Formula  Symmetry  System  Method  Result
ordered Sn0.125Si0.875  Cmm2  neutral silicon monovacancy (V_{Si}) (site 2 of 5), 24-atom cell, Sn-rich  DFT (PBEsol)  formation enthalpy 2.12 eV
AuAlTe2  R3m  Pb substituting for Al, 1 in 7  revPBE  density of states N(E) averaged over approximately E_F ± 0.4 eV 0.162 states/eV per atom
Ni2B  I4/mcm  (101) surface, 8.0 Å film  PBE+rVV10L  work function φ 4.94 eV
In2Al3Sb5  Cm  Ge substituting for In (site 1 of 2), 1 in 6  DFT (PBE)  unit-cell edge length a 7.808 Å; cell length b 4.495 Å; cell length c 18.67 Å; average nearest-neighbor distance at the 4-coordinate dopant site 2.755 Å; atomic volume change ΔΩ/Ω_0 -0.445 %